Simulation summary

According to r²SCAN, SrCuAs2 (Cmcm) has an electrons per atom (filled shells, Cu 3d) of 9.7, a band centre from the Fermi level (filled shells, Cu 3d) of -3.32 eV, an electrons per atom (filled shells, As 4s) of 1.8, a band centre from the Fermi level (filled shells, As 4s) of -11.02 eV, an electrons per atom (filled shells, As 4p) of 4.0 and a band centre from the Fermi level (filled shells, As 4p) of -3.22 eV.
According to r²SCAN, YAuO2 (P6_3/mmc) has an electrons per atom (filled shells, Y 4d) of 1.2, a band centre from the valence band top (filled shells, Y 4d) of -3.51 eV, an electrons per atom (filled shells, Au 5d) of 9.5, a band centre from the valence band top (filled shells, Au 5d) of -2.18 eV, an electrons per atom (filled shells, O 2p) of 5.0 and a band centre from the valence band top (filled shells, O 2p) of -3.24 eV.
At the r²SCAN level, YRhAl (Pnma) shows an electrons per atom (filled shells, Y 4d) of 2.0, a band centre from the Fermi level (filled shells, Y 4d) of -2.51 eV, an electrons per atom (filled shells, Rh 4d) of 8.5, a band centre from the Fermi level (filled shells, Rh 4d) of -2.65 eV, an electrons per atom (filled shells, Al 3p) of 2.2 and a band centre from the Fermi level (filled shells, Al 3p) of -2.84 eV.
According to r²SCAN, NaCuTiO3 (Pnma) has an electrons per atom (filled shells, Cu 3d) of 9.6, a band centre from the valence band top (filled shells, Cu 3d) of -1.68 eV, an electrons per atom (filled shells, Ti 3d) of 2.0, a band centre from the valence band top (filled shells, Ti 3d) of -4.44 eV, an electrons per atom (filled shells, O 2p) of 5.0 and a band centre from the valence band top (filled shells, O 2p) of -3.86 eV.
At the r²SCAN level, Li2IrPtCd2In2 (P-4m2) shows an electrons per atom (filled shells, Ir 5d) of 8.4, a band centre from the Fermi level (filled shells, Ir 5d) of -2.23 eV, an electrons per atom (filled shells, Pt 5d) of 9.2, a band centre from the Fermi level (filled shells, Pt 5d) of -3.24 eV, an electrons per atom (filled shells, Cd 4d) of 10 and a band centre from the Fermi level (filled shells, Cd 4d) of -9.12 eV.
According to r2SCAN+rVV10, CePaSe3 (Pnma) has an electrons per atom (filled shells, Ce 5d) of 1.8, an electrons per atom (filled shells, Ce 4f) of 1.3, a band centre from the Fermi level (filled shells, Ce 4f) of -0.62 eV, an electrons per atom (filled shells, Pa 6d) of 2.5, an electrons per atom (filled shells, Pa 5f) of 1.8 and a band centre from the Fermi level (filled shells, Pa 5f) of -1.09 eV.
According to r2SCAN+rVV10, NaTl2InI4 (P2/m) has an electrons per atom (filled shells, Tl 6s) of 2.0, a band centre from the valence band top (filled shells, Tl 6s) of -5.11 eV, an electrons per atom (filled shells, Tl 6p) of 0.9, an electrons per atom (filled shells, In 5s) of 1.9, a band centre from the valence band top (filled shells, In 5s) of -3.18 eV and an electrons per atom (filled shells, In 5p) of 1.0.
According to r²SCAN, Ta2NbRuPt2 (Pmma) has an electrons per atom (filled shells, Ta 5d) of 3.9, a band centre from the Fermi level (filled shells, Ta 5d) of -2.78 eV, an electrons per atom (filled shells, Nb 4d) of 4.2, a band centre from the Fermi level (filled shells, Nb 4d) of -2.43 eV, an electrons per atom (filled shells, Ru 4d) of 7.3 and a band centre from the Fermi level (filled shells, Ru 4d) of -2.63 eV.
At the r²SCAN level, LaNi2Al2 (P4/nmm) shows an electrons per atom (filled shells, La 5d) of 2.3, a band centre from the Fermi level (filled shells, La 5d) of -2.46 eV, an electrons per atom (filled shells, La 4f) of 0.2, a band centre from the Fermi level (filled shells, La 4f) of -1.71 eV, an electrons per atom (filled shells, Ni 3d) of 8.9 and a band centre from the Fermi level (filled shells, Ni 3d) of -1.93 eV.
According to r2SCAN+rVV10, Tl3Bi3TiSe8 (R-3m) has an electrons per atom (filled shells, Ti 3d) of 2.5, a band centre from the valence band top (filled shells, Ti 3d) of -2.30 eV, an electrons per atom (filled shells, Se 4p) of 4.6 and a band centre from the valence band top (filled shells, Se 4p) of -2.40 eV.
At the r²SCAN level, YZr2Ga (Cmcm) shows an electrons per atom (filled shells, Y 4d) of 1.8, a band centre from the Fermi level (filled shells, Y 4d) of -1.34 eV, an electrons per atom (filled shells, Zr 4d) of 3.1, a band centre from the Fermi level (filled shells, Zr 4d) of -1.21 eV, an electrons per atom (filled shells, Ga 4s) of 1.2 and a band centre from the Fermi level (filled shells, Ga 4s) of -6.11 eV.
According to r²SCAN, NiAuGa4 (P4/mmm) has an electrons per atom (filled shells, Ga 4p) of 2.1 and a band centre from the Fermi level (filled shells, Ga 4p) of -3.91 eV.
According to r2SCAN+rVV10, C16H12BrN3S (P-1) has an electrons per atom (filled shells, C 2p) of 2.7, a band centre from the valence band top (filled shells, C 2p) of -5.79 eV, an electrons per atom (filled shells, H 1s) of 0.7, a band centre from the valence band top (filled shells, H 1s) of -6.51 eV, an electrons per atom (filled shells, N 2p) of 3.3 and a band centre from the valence band top (filled shells, N 2p) of -5.13 eV.
According to r²SCAN, V6CrMn2 (C2/m) has an electrons per atom (filled shells, V 3d) of 4.0, a band centre from the Fermi level (filled shells, V 3d) of -1.47 eV, an electrons per atom (filled shells, Cr 3d) of 5.1, a band centre from the Fermi level (filled shells, Cr 3d) of -2.02 eV, an electrons per atom (filled shells, Mn 3d) of 5.8 and a band centre from the Fermi level (filled shells, Mn 3d) of -2.22 eV.
At the r2SCAN+rVV10 level, Rb2Zn5Sb4 (Cmcm) shows an electrons per atom (filled shells, Sb 5p) of 4.6 and a band centre from the Fermi level (filled shells, Sb 5p) of -2.59 eV.
At the r²SCAN level, Sr2Zn6Si3 (P-62m) shows an electrons per atom (filled shells, Zn 3d) of 10, a band centre from the Fermi level (filled shells, Zn 3d) of -7.61 eV, an electrons per atom (filled shells, Si 3p) of 4.1 and a band centre from the Fermi level (filled shells, Si 3p) of -2.80 eV.
According to r²SCAN, Cu2Cr3AsS8 (R-3m) has an electrons per atom (filled shells, Cu 3d) of 9.6, a band centre from the Fermi level (filled shells, Cu 3d) of -2.07 eV, an electrons per atom (filled shells, Cr 3d) of 4.7, a band centre from the Fermi level (filled shells, Cr 3d) of -2.24 eV, an electrons per atom (filled shells, As 4s) of 1.7 and a band centre from the Fermi level (filled shells, As 4s) of -11.16 eV.
According to r2SCAN+U+rVV10, CuCdBr4 (P2_1/c) has an electrons per atom (filled shells, Cu 3d) of 9.5, a band centre from the valence band top (filled shells, Cu 3d) of -3.32 eV, an electrons per atom (filled shells, Cd 4d) of 10, a band centre from the valence band top (filled shells, Cd 4d) of -7.40 eV, an electrons per atom (filled shells, Br 4p) of 5.5 and a band centre from the valence band top (filled shells, Br 4p) of -1.90 eV.
At the r2SCAN+rVV10 level, Cs2NbCl6 (Fm-3m) shows an electrons per atom (filled shells, Cs 5p) of 6.0, a band centre from the valence band top (filled shells, Cs 5p) of -8.16 eV, an electrons per atom (filled shells, Nb 4d) of 3.5, an electrons per atom (filled shells, Cl 3p) of 5.5 and a band centre from the valence band top (filled shells, Cl 3p) of -3.77 eV.
According to r²SCAN, SrCaPd2Sn4 (Amm2) has an electrons per atom (filled shells, Pd 4d) of 9.4, a band centre from the Fermi level (filled shells, Pd 4d) of -3.52 eV, an electrons per atom (filled shells, Sn 5s) of 1.6, a band centre from the Fermi level (filled shells, Sn 5s) of -7.38 eV, an electrons per atom (filled shells, Sn 5p) of 3.0 and a band centre from the Fermi level (filled shells, Sn 5p) of -2.88 eV.
At the r2SCAN+rVV10 level, CdPb2O2At2 (C2/m) shows an electrons per atom (filled shells, Cd 4d) of 9.9, a band centre from the valence band top (filled shells, Cd 4d) of -7.86 eV, an electrons per atom (filled shells, Pb 6s) of 1.8, a band centre from the valence band top (filled shells, Pb 6s) of -6.35 eV, an electrons per atom (filled shells, Pb 6p) of 1.2 and a band centre from the valence band top (filled shells, Pb 6p) of -2.75 eV.
At the r²SCAN level, YBi15O24 (Pm) shows an electrons per atom (filled shells, Y 4d) of 1.2, a band centre from the valence band top (filled shells, Y 4d) of -2.62 eV, an electrons per atom (filled shells, Bi 6s) of 1.7, a band centre from the valence band top (filled shells, Bi 6s) of -8.15 eV, an electrons per atom (filled shells, Bi 6p) of 1.5 and a band centre from the valence band top (filled shells, Bi 6p) of -3.33 eV.
At the r²SCAN level, Y2ScAgO (P4/mmm) shows an electrons per atom (filled shells, O 2p) of 4.9 and a band centre from the Fermi level (filled shells, O 2p) of -6.69 eV.
According to r²SCAN, Zr6RhSn2 (P-62m) has an electrons per atom (filled shells, Zr 4d) of 3.0, a band centre from the Fermi level (filled shells, Zr 4d) of -1.56 eV, an electrons per atom (filled shells, Rh 4d) of 8.2, a band centre from the Fermi level (filled shells, Rh 4d) of -3.25 eV, an electrons per atom (filled shells, Sn 5s) of 1.3 and a band centre from the Fermi level (filled shells, Sn 5s) of -7.84 eV.
According to r²SCAN, La8CuZn2 (C2/m) has an electrons per atom (filled shells, Zn 3d) of 9.9 and a band centre from the Fermi level (filled shells, Zn 3d) of -7.03 eV.
At the r²SCAN level, LaPdCrO6 (P-31c) shows an electrons per atom (filled shells, La 5d) of 1.0, a band centre from the valence band top (filled shells, La 5d) of -3.67 eV, an electrons per atom (filled shells, La 4f) of 0.2, a band centre from the valence band top (filled shells, La 4f) of -2.50 eV, an electrons per atom (filled shells, Pd 4d) of 7.8 and a band centre from the valence band top (filled shells, Pd 4d) of -4.21 eV.
According to r²SCAN, TiNb3Ga2C2 (P3m1) has an electrons per atom (filled shells, Ti 3d) of 2.8, a band centre from the Fermi level (filled shells, Ti 3d) of -2.67 eV, an electrons per atom (filled shells, Nb 4d) of 4.1, a band centre from the Fermi level (filled shells, Nb 4d) of -3.25 eV, an electrons per atom (filled shells, Ga 4s) of 1.1 and a band centre from the Fermi level (filled shells, Ga 4s) of -6.39 eV.
At the r²SCAN level, LiAcVN3 (Cmcm) shows an electrons per atom (filled shells, N 2p) of 4.0 and a band centre from the valence band top (filled shells, N 2p) of -2.73 eV.
At the r²SCAN level, Y4Ni4Bi3Sb5 (P-4m2) shows an electrons per atom (filled shells, Bi 6p) of 3.3, a band centre from the Fermi level (filled shells, Bi 6p) of -2.93 eV, an electrons per atom (filled shells, Sb 5s) of 1.6, a band centre from the Fermi level (filled shells, Sb 5s) of -9.93 eV, an electrons per atom (filled shells, Sb 5p) of 3.7 and a band centre from the Fermi level (filled shells, Sb 5p) of -3.46 eV.
At the r2SCAN+rVV10 level, K2TeSe4 (C2/m) shows an electrons per atom (filled shells, Se 4p) of 4.5 and a band centre from the valence band top (filled shells, Se 4p) of -2.67 eV.
According to r²SCAN, Li2Sr8B20O36(B2O5)(OH)2 (P-1) has an electrons per atom (filled shells, H 1s) of 0.3, a band centre from the valence band top (filled shells, H 1s) of -6.98 eV, an electrons per atom (filled shells, B 2p) of 1.1, a band centre from the valence band top (filled shells, B 2p) of -5.89 eV, an electrons per atom (filled shells, O 2p) of 5.0 and a band centre from the valence band top (filled shells, O 2p) of -3.62 eV.
According to r²SCAN, Sr3Zn (Cmcm) has an electrons per atom (filled shells, Zn 3d) of 10 and a band centre from the Fermi level (filled shells, Zn 3d) of -7.17 eV.